| Compound | Case | Theory | Remark | Result |
|---|---|---|---|---|
| amorphous GeO2 | reaction Ge-O + HCl → Ge-Cl + H-O of one molecule with one Ge-O bond, at one 1.75 Å bond picked for a low transition state, with the attacked Ge bonded to 4 O, and the leaving O to 2 Ge at an angle of 119° to the bond | r²SCAN+rVV10 | barely checked against measurements; a learned potential made the glass; other bonds change too; probably about 0.2 eV too low, to judge by coupled cluster on molecules; the highest of 3 saddles; a higher saddle may lie on the way | energy of the activated complex relative to the free gas and the bare glass -0.07 eV; activation energy relative to the molecule's lowest-energy state next to the bond 0.41 eV |
| hydroxylated bixbyite In₂O₃(111), OH_br density = 3.4 nm⁻² (br = bridging) | reaction O-InMe2* + O3 → O-InMe(OOOMe)* (oxidant's insertion; following O-H* + InMe3 → O-InMe2* + CH4; the grafted In is bonded to one O and one OH of the surface), surface cell area 1.78 nm² | r²SCAN+rVV10 | not checked against measurements; a barrierless path may exist; one determinant describes ozone poorly; the saddle may be that of another motion | apparent barrier referenced to separated reactants -0.91 eV; reverse barrier height with respect to an intermediate 2.20 eV |